{"formula": "Gd-doped monoclinic Hf₀.₅Zr₀.₅O₂ (P21/c) with Gd on 6.25% of cation sites and charge-compensating vacancies on 1.56% of O sites", "case": "relaxed lattice parameters and positions (zero stress), one Hf₁₅Zr₁₅Gd₂O₆₃ SQS, no configurational averaging", "xc": "r2SCAN+rVV10", "unit-cell angle β [°]": 99.2, "cell volume per cation [Å³]": 35.24}
{"formula": "Cr-doped monoclinic HfO₂ (P21/c) with Cr on 18.8% of cation sites and charge-compensating vacancies on 4.69% of O sites", "case": "relaxed lattice parameters and positions (zero stress), one Hf₂₆Cr₆O₆₁ SQS, no configurational averaging", "xc": "r2SCAN+rVV10", "unit-cell angle β [°]": 98.7, "cell volume per cation [Å³]": 33.63, "net spin magnetization per simulation cell (FM initial moments) [Bohr magnetons]": 18}
{"formula": "monoclinic (P21/c) Hf₀.₅Zr₀.₅O₂ with Al on 6.25% and Y on 6.25% of cation sites and compensating vacancies on 3.12% of O sites", "case": "relaxed lattice parameters and positions (zero stress), one Hf₁₄Zr₁₄Al₂Y₂O₆₂ SQS, no configurational averaging", "xc": "r2SCAN+rVV10", "unit-cell angle β [°]": 99.3, "cell volume per cation [Å³]": 34.71}
{"formula": "La-Nb co-doped m-ZrO₂ (P21/c), 3.12 cat% La and 3.12 cat% Nb", "case": "relaxed lattice parameters and positions (zero stress), one Zr₃₀LaNbO₆₄ SQS, no configurational averaging", "xc": "r2SCAN+rVV10", "unit-cell angle β [°]": 98.9, "cell volume per cation [Å³]": 35.22}
{"formula": "Ce-doped monoclinic HfO₂ (P21/c) with 3.12% of cation sites substituted", "case": "relaxed lattice parameters and positions (zero stress), one Hf₃₁CeO₆₄ SQS, no configurational averaging", "xc": "r2SCAN+rVV10", "unit-cell angle β [°]": 99.2, "cell volume per cation [Å³]": 34.51}
{"formula": "O-deficient monoclinic ZrO₂ (P21/c) with 1.56% of O sites vacant and uncompensated", "case": "epitaxially matched to polar-phase (001) at -2% in-plane biaxial strain, oriented to minimize its own energy, Zr₃₂O₆₃ cell", "xc": "r2SCAN+rVV10", "unit-cell angle β [°]": 97.8, "cell volume per cation [Å³]": 33.93, "mean in-plane stress (tensile positive) [GPa]": -9.5}
{"formula": "Dy-doped monoclinic ZrO₂ (P21/c) with Dy on 6.25% of cation sites and charge-compensating vacancies on 1.56% of O sites", "case": "relaxed lattice parameters and positions (zero stress), one Zr₃₀Dy₂O₆₃ SQS, no configurational averaging", "xc": "r2SCAN+rVV10", "unit-cell angle β [°]": 99.1, "cell volume per cation [Å³]": 35.54}